r2SCAN+rVV10 run on S6Sb2ScTl3 (C2/m, #12) finished: electrons per atom (filled shells, Tl 6s) = 1.9, band centre from the valence band top (filled shells, Tl 6s) = -4.67 eV, electrons per atom (filled shells, Tl 6p) = 1.0, electrons per atom (filled shells, Sc 3d) = 1.6, electrons per atom (filled shells, Sb 5s) = 1.9, band centre from the valence band top (filled shells, Sb 5s) = -7.96 eV
r²SCAN run on Al3NbTi3 (P6_3/m, #176) finished: reflectance (450 nm) = 57 %, reflectance (550 nm) = 53 %, reflectance (633 nm) = 57 %, reflectance (650 nm) = 58 %
r²SCAN run on CuSbSe (Pmn2_1, #31) (remark: metallic, and in good metals electrons carry most of the heat) finished: electronic thermal conductivity by Wiedemann Franz at 300 K = 15 W/(m K), bulk over shear modulus = 3.31, longitudinal sound speed = 3.86 km/s, transverse sound speed = 1.79 km/s, mean sound speed = 2.02 km/s, Debye temperature = 216 K, minimum lattice thermal conductivity = 0.54 W/(m K)
r²SCAN run on CuNbO3 (R-3, #148) finished: electron density of states mass = 12 m_e, effective density of conduction states at 300 K = 9.8e+20 per cm³, distance to the next conduction band = 0.09 eV, hole mass = 9.2 m_e, hole density of states mass = 22 m_e, effective density of valence states at 300 K = 2.7e+21 per cm³
r²SCAN run on Ba4Cu3TiO9 (Pm-3n) finished: nearest neighbours (Cu–O) = 1.94 Å, nearest neighbours (Ti–O) = 2.00 Å, nearest neighbours (Ba–O) = 2.78 Å
r²SCAN run on Pd5Sc (P-62m, #189) finished: nearest neighbours (Pd–Pd) = 2.77 Å, nearest neighbours (Sc–Pd) = 2.81 Å
r²SCAN run on Y4Ni3Pt (Pmm2) finished: calculated band gap = 0.00 eV
r²SCAN run on As2HfRh7 (I4/mmm, #139) finished: bulk modulus = 220 GPa
r2SCAN + spin-orbit coupling run on La3Mn2N5 (Immm, #71) finished: magnetic anisotropy constant = 1.33 MJ/m³, magnetic anisotropy energy = 0.61 meV per magnetic atom
r²SCAN run on Cu3GaGe4Sr2 (P-4m2, #115) finished: wavelength (dip in reflectance) = 620 nm, reflectance (dip in reflectance) = 45 %
r²SCAN run on Au2Rb5Te (I4/mcm, #140) finished: width of hyperbolic range = 0.00 eV, mean interband ε2 from 800 to 2500 nm = 1.5
r²SCAN run on B2Ba3O6 (Pnnm, #58) finished: shear modulus = 18.7 GPa, Young's modulus = 51.5 GPa, Poisson ratio = 0.38, density = 4.68 g/cm³, hydrostatic bulk modulus = 69.3 GPa, universal anisotropy index = 2.7